Computed values

| formula | space group | theory | calculated band gap [eV] |
|---|---|---|---|
| Na2MnTe3 | C2/m | HSE06 hybrid DFT | 0.00 |
| ordered Mg₀.₇₅Zn₀.₂₅Te | P4̄3m, cubic | HSE06 hybrid DFT | 2.82 |